A complex of Ga-site Mn and a Ga vacancy in wurtzite GaN (P63mc) (charge -3, spin 2, about Cs symmetry, nucleus: Mn with 4 N at 1.83 to 2.07 Å, part of the defect and with the most spin) was studied in r²SCAN on HSE06 geometries (remark: transition-metal guests' couplings missed their lab check; may be spin-contaminated; the orbital term is left out, and may be large), where its isotropic ⁵⁵Mn hyperfine coupling a equals -69.6 MHz and its axial ⁵⁵Mn hyperfine coupling b (A∥ = a + 2b) equals -20.2 MHz.